Calculated properties

compound; space group; experiment; functional; formation energy [eV per atom]
calcium hypophosphite (Ca(H2PO2)2); C2/c, No. 15; formation enthalpy -1752.7 kJ/mol (single crystal, 298 K); r²SCAN+rVV10; -1.64
AuMoS2; P-6m2; -; GGA-PBE; -0.48
La-Ni-Cu compound La2NiCu; Fm-3m, No. 225; -; r²SCAN; -0.14
LaCoSi3O9; P-6c2, No. 188; -; r²SCAN; -2.80
Zr-Ga-Sn compound Zr2Ga3Sn; Pmma, No. 51; -; r²SCAN; -0.54
ZrRhSb; F-43m; -; r²SCAN+rVV10; -1.13
Al3BO6; Pmn2_1, No. 31; -; r²SCAN; -3.08
Na3ScBr6; P-31c; -; r²SCAN+rVV10; -1.85
TlScS2 (thallium scandium sulfide); R-3m, No. 166; -; r²SCAN+rVV10; -1.60
La-Pd-Au compound La2PdAu; P2_1/m, No. 11; -; r²SCAN; -0.87
HgBe2F6; C2/c; -; r²SCAN+rVV10; -2.86
KNaCo2O4 (potassium sodium cobalt oxide); I-4, No. 82; -; r²SCAN+U; -1.39